DFT results

Crystal, System, Method, Remark, Mean CN_eff(Ga), ⟨d_bond⟩ of Ga [Å], Average Bader charge of Ga [e], Distance between the two closest Ga atoms [Å], Minimum distance between Ga and the oxygen vacancy [Å], Average change in bond vectors far from the dopants [Å]
isolated TiO₂(101) slab of 6 cation layers cleaved from bulk anatase (I41/amd), "(2×1) surface supercell, unpassivated, 2 Ga_Ti + 1 V_O per 39 Å², dopants in the top cation layer", r2SCAN+rVV10, not checked against measurements, 4.45, 1.891, 1.93, 2.77, 2.16, 0.01